{"formula": "rhombohedral Ir5Y2B2", "sg": "No. 166", "xc": "r2SCAN", "C11 [GPa]": 394, "C12 [GPa]": 135, "C13 [GPa]": 157, "C33 [GPa]": 393, "C44 [GPa]": 77.4, "C14 [GPa]": 2.2}
{"formula": "triclinic C11H12N4O8Zn2", "sg": "No. 2", "xc": "r²SCAN+rVV10", "C11 [GPa]": 35.6, "C12 [GPa]": 23.9, "C13 [GPa]": 20.8, "C22 [GPa]": 85.2, "C23 [GPa]": 25.0, "C33 [GPa]": 31.3}
{"formula": "monoclinic ScAgTe2", "sg": "No. 10", "xc": "r²SCAN+rVV10", "C11 [GPa]": 74.1, "C12 [GPa]": 32.7, "C13 [GPa]": 33.5, "C22 [GPa]": 83.5, "C23 [GPa]": 35.7, "C33 [GPa]": 66.7}
{"formula": "monoclinic InSrF5", "sg": "No. 15", "xc": "r2SCAN", "C46 [GPa]": 10.5}
{"formula": "orthorhombic Ag2CaF4", "sg": "No. 65", "xc": "r2SCAN", "C44 [GPa]": 14.6, "C55 [GPa]": 10.0, "C66 [GPa]": 8.9}
{"formula": "Ruddlesden–Popper V2Sr3O7", "xc": "r²SCAN+U", "C11 [GPa]": 258, "C12 [GPa]": 66.6, "C13 [GPa]": 92.8, "C33 [GPa]": 281, "C44 [GPa]": 58.4, "C66 [GPa]": 98.5}
{"formula": "A-site-ordered perovskite Ru4Cu3PrO12", "xc": "r2SCAN", "C11 [GPa]": 401, "C12 [GPa]": 154, "C44 [GPa]": 75.4}
{"formula": "monoclinic MoNa3N3", "sg": "No. 9", "xc": "r2SCAN", "C11 [GPa]": 87.0, "C12 [GPa]": 49.8, "C13 [GPa]": 34.9, "C22 [GPa]": 83.6, "C23 [GPa]": 30.3, "C33 [GPa]": 121}
{"formula": "MgMnCr4Se8", "sg": "F-43m", "xc": "r2SCAN", "C11 [GPa]": 99.7, "C12 [GPa]": 59.8, "C44 [GPa]": 37.5}
{"formula": "monoclinic K3VMo3O13·2H2O", "sg": "No. 12", "xc": "r2SCAN", "C11 [GPa]": 43.6, "C12 [GPa]": 23.6, "C13 [GPa]": 20.6, "C22 [GPa]": 48.8, "C23 [GPa]": 19.6, "C33 [GPa]": 58.6}
{"formula": "rhombohedral In4Pt2Pd", "sg": "No. 166", "xc": "r2SCAN", "C11 [GPa]": 110, "C12 [GPa]": 97.5, "C13 [GPa]": 94.3, "C33 [GPa]": 152, "C44 [GPa]": 42.9, "C14 [GPa]": 3.6}
{"formula": "CaLaPtSi3", "sg": "Fmmm", "xc": "r2SCAN", "C44 [GPa]": 39.1, "C55 [GPa]": 76.0, "C66 [GPa]": 51.9}
{"formula": "trigonal GaCo3Fe2", "sg": "No. 164", "xc": "r2SCAN", "C11 [GPa]": 387, "C12 [GPa]": 133, "C13 [GPa]": 107, "C33 [GPa]": 409, "C44 [GPa]": 98.3, "C14 [GPa]": 38.7}
{"formula": "monoclinic CoYF5", "sg": "No. 15", "xc": "r²SCAN+U", "C46 [GPa]": -10.0}
{"formula": "tetragonal GaTi2ScC", "sg": "No. 123", "xc": "r2SCAN", "C11 [GPa]": 329, "C12 [GPa]": 70.7, "C13 [GPa]": 43.0, "C33 [GPa]": 304, "C44 [GPa]": 87.3, "C66 [GPa]": 99.5}
{"formula": "triclinic C12H17ClN2OS", "sg": "No. 2", "xc": "r²SCAN+rVV10", "C24 [GPa]": -0.8, "C25 [GPa]": 0.6, "C26 [GPa]": 3.7, "C34 [GPa]": -4.6, "C35 [GPa]": 0.1, "C36 [GPa]": 1.6}